Compound  Space group  System  Theory  Remark  Formation enthalpy [eV]
Cd₅ZnSTe₅  Pmm2  neutral vacancy on the Cd sublattice (site 3 of 5), 24-site supercell, all Δμ = 0 relative to the elemental phases  r2SCAN+rVV10  -  2.76
TaTi₃C₄  Pm3̄m  neutral vacancy on the Ta sublattice, 32-site supercell, all Δμ = 0 relative to the elemental phases  DFT-HSE06  doubtful: it includes the strain energy of another functional's geometry  8.94
Hf₅Ti₅Ge₆  Amm2  neutral vacancy on the Ge sublattice (site 3 of 4), 32-site supercell, all Δμ = 0 relative to the elemental phases  DFT-r2SCAN  -  4.24
TiCrC₂  P6₃/mmc  neutral vacancy on the Cr sublattice, 32-site supercell, all Δμ = 0 relative to the elemental phases  PET-OMat-S (machine-learned potential)  -  3.92
ZrMo2Se4Te2  -  neutral Mo vacancy (next to 5 Se and 1 Te) in a sheet, 27-atom cell, from the pure elements  DFT-HSE06  doubtful: it includes the strain energy of another functional's geometry  4.82
Nb₃W₃Mo₂  R3̄m  neutral Mo antisite on the W site (next to 6 Nb and 2 W), 32-site supercell, all Δμ = 0 relative to the elemental phases  MS0  doubtful: it includes the strain energy of another functional's geometry  -0.12
BaCaMg  I4mm  neutral vacancy on the Ba sublattice, 27-site supercell, all Δμ = 0 relative to the elemental phases  AM05  doubtful: it includes the strain energy of another functional's geometry  1.53
Y₅AgCu₂  I4/mcm  neutral vacancy on the Y sublattice (12-fold site), 32-site supercell, all Δμ = 0 relative to the elemental phases  DFT-r2SCAN  -  1.87
FrRbSb₃  Fmmm  neutral vacancy on the Rb sublattice, 30-site supercell, all Δμ = 0 relative to the elemental phases  DFT-HSE06  doubtful: it includes the strain energy of another functional's geometry  2.11
HfZr₂S₄Se₂  P3̄m1  neutral vacancy on the Se sublattice, 63-site supercell, all Δμ = 0 relative to the elemental phases  MACE-MPA-0+D3(BJ) (machine-learned potential)  -  2.14
La₃Zn₂Sn₂  Immm  neutral vacancy on the La sublattice (7-fold site), 35-site supercell, all Δμ = 0 relative to the elemental phases  DFT-r2SCAN  -  2.86
ZnGeN2  I-42d  neutral O interstitial, 32-atom cell, from the pure elements  TM  doubtful: it includes the strain energy of another functional's geometry  1.74
MgGa₂HfO₆  R3  neutral Mg antisite on the Ga site (site 1 of 2), 40-site supercell, all Δμ = 0 relative to the elemental phases  MS-PBEl  doubtful: it includes the strain energy of another functional's geometry  0.29
Y₃Ni₈Ga  Cm  neutral vacancy on the Y sublattice (next to 3 Ga, 12 Ni and 1 Y), 36-site supercell, all Δμ = 0 relative to the elemental phases  r2SCAN+SOC  doubtful: it includes the strain energy of another functional's geometry  1.62
Pd7InBi2Te2  I4/mmm  neutral Pd vacancy (10-fold site), 24-atom cell, from the pure elements  r2SCAN+SOC  doubtful: it includes the strain energy of another functional's geometry  1.03
NiCdF₆  R3̄  neutral Cd antisite on the Ni site, 32-site supercell, all Δμ = 0 relative to the elemental phases  DFT-PBEsol  -  2.38
Ga₃AlSb₄  P4̄m2  neutral Ga self-interstitial, 32-site supercell, all Δμ = 0 relative to the elemental phases  DFT-r2SCAN  -  2.13
Ba₂Pt₃AuGa₄  P4̄m2  neutral Au self-interstitial, 30-site supercell, all Δμ = 0 relative to the elemental phases  MACE-MPA-0 (machine-learned potential)  -  1.05
Sn₂Ge₆SeTe₇  P1  neutral Sn self-interstitial, 32-site supercell, all Δμ = 0 relative to the elemental phases  DFT-HSE06  doubtful: it includes the strain energy of another functional's geometry  2.81
LaAs₅  P2₁/m  neutral vacancy on the As sublattice (3-fold site), in the arsenic-rich limit, using a cell of 36 atoms  DFT-PBEsol  doubtful: a label or description may not fit the structure that was computed  0.42
Pb8S5Se3  P-1  neutral Se-on-Pb antisite (site 4 of 4), 32-atom cell, from the pure elements  r2SCAN+rVV10+SOC  doubtful: it includes the strain energy of another functional's geometry  2.15
Mg₂BeCd₃Te₆  P3m1  neutral vacancy on the Te sublattice (site 6 of 6), 48-site supercell, all Δμ = 0 relative to the elemental phases  DFT-PBEsol  -  2.78
CaCo₂SiGe  I4mm  neutral vacancy on the Ca sublattice, 25-site supercell, all Δμ = 0 relative to the elemental phases  DFT-PBEsol  -  3.51
AlBN₂  P4̄m2  neutral vacancy on the B sublattice, 32-site supercell, all Δμ = 0 relative to the elemental phases  MACE-MPA-0 (machine-learned potential)  doubtful: the cell, or its vacuum, may be too small for this result  5.41
Sc₃PdAg₂  P4/mmm  neutral Pd antisite on the Sc site (14-fold site), 24-site supercell, all Δμ = 0 relative to the elemental phases  BEEF-vdW  doubtful: it includes the strain energy of another functional's geometry  -0.10
VRh6Ga  P4/mmm  neutral Rh vacancy (next to 2 Ga, 8 Rh and 2 V), 32-atom cell, from the pure elements  DFT-PBEsol  -  2.33
Ta₃Nb₅As₃P₅  Cm  neutral P antisite on the As site (site 2 of 3), 32-site supercell, all Δμ = 0 relative to the elemental phases  SevenNet-l3i5 (machine-learned potential)  -  -0.62
Mg₂TiSiN₄  Pmn2₁  neutral vacancy on the Si sublattice, 32-site supercell, all Δμ = 0 relative to the elemental phases  DFT-HSE06  doubtful: it includes the strain energy of another functional's geometry  12.07
HfNi₂Si₂  P4/nmm  neutral vacancy on the Hf sublattice, 40-site supercell, all Δμ = 0 relative to the elemental phases  DFT-PBEsol  -  4.17
Pb₂AlTaO₆  Fm3̄m  neutral O self-interstitial, 30-site supercell, all Δμ = 0 relative to the elemental phases  MACE-MPA-0 (machine-learned potential)  -  1.69
Sc₃Cu₂Al  P4/mmm  neutral vacancy on the Sc sublattice (8-fold site), 24-site supercell, all Δμ = 0 relative to the elemental phases  PET-MAD-S 1.6 (machine-learned potential)  -  2.38
Sc₃InAl₂N₆  P2/m  neutral vacancy on the N sublattice (next to 4 Al and 2 Sc), 24-site supercell, all Δμ = 0 relative to the elemental phases  DFT-PBEsol  -  3.60